DFT results

We ran r2SCAN molecular dynamics on one impact of a neutral 25 eV Ar atom on Cl-modified Si(100) (13.5 Cl nm⁻² added to the bare p(2×2) buckled-dimer reconstruction) (at normal incidence, lateral offsets 1.76 Å from Cl (2.7 Å down from the top) and 1.50 Å from Si (7.7 Å down from the top), surface at 0 K) (remark: one trajectory, not a mean) and found that its maximum depth d$_{max}$ of Ar below the topmost host atom (negative above it) is 7.22 Å, its nearest approach of the impinging particle to any chlorine atom is 2.03 Å, its nearest approach of the impinging particle to any silicon atom is 1.91 Å, its peak recoil kinetic energy of any single Si atom in the slab is 3.04 eV and its peak recoil kinetic energy of any single Cl atom in the slab is 1.71 eV. When one impact of a neutral 15 eV Ar atom on bare GaN(10-10) (incident along the normal, on a line that passes 1.79 Å from N at the top and 1.80 Å from Ga 0.3 Å below the top, slab at 0 K) is calculated with r2SCAN molecular dynamics (remark: one trajectory, not a mean), the maximum depth d$_{max}$ of Ar below the topmost host atom (negative above it) is -0.19 Å, the nearest approach of the impinging particle to any gallium atom is 1.87 Å, the nearest approach of the impinging particle to any nitrogen atom is 2.09 Å, the peak recoil kinetic energy of any single Ga atom in the slab is 1.52 eV and the peak recoil kinetic energy of any single N atom in the slab is 1.50 eV.